DFT results

According to GGA-PBEsol, Sn₅S₄Se in No. 71 (remark: doubtful: it includes the strain energy of another functional's geometry) has a formation enthalpy of -0.4 eV per atom.